Calculated properties

Within r2SCAN on HSE06 geometries, a Pd substitutional on Al in Al1 N1 (charge +1, spin 1, about C3v symmetry, nucleus: N with 3 Al at 1.93 to 1.94 Å and 1 Pd at 2.00 Å, 2.0 Å from the atom with the most spin) is found to have a ¹⁴N nuclear quadrupole coupling constant of 4.77 MHz and a ∫(ρ↑ − ρ↓) dV over the atom's Voronoi cell of 0.011 electrons.
Mn on Ga's site next to a vacancy of Ga in wurtzite GaN in P63mc (charge 0, spin 5/2, about Cs symmetry, nucleus: N with 3 Ga at 1.92 to 1.93 Å, 3.86 Å from the atom with the most spin, mean of 2 alike) was studied in r2SCAN on HSE06 geometries (remark: may be spin-contaminated), where its ¹⁴N nuclear quadrupole coupling constant equals 3.65 MHz and its ∫(ρ↑ − ρ↓) dV over the atom's Voronoi cell equals 0.779 electrons.
Si on B's site next to a vacancy of B in h-BN in P63/mmc (at the measured lattice, charge -1, spin 1/2, about C1 symmetry, nucleus: N with 3 B at 1.43 to 1.47 Å, 2.43 Å from the atom with the most spin) was studied in r2SCAN on HSE06 geometries, where its ¹⁴N nuclear quadrupole coupling constant equals 0.09 MHz and its ∫(ρ↑ − ρ↓) dV over the atom's Voronoi cell equals 0.029 electrons.